r²SCAN+rVV10 predicts that C8H7CoN3O2S2 [P-1] has a layer spacing in the crystal of 9.05 Å and a shortest contact between layers of 2.50 Å.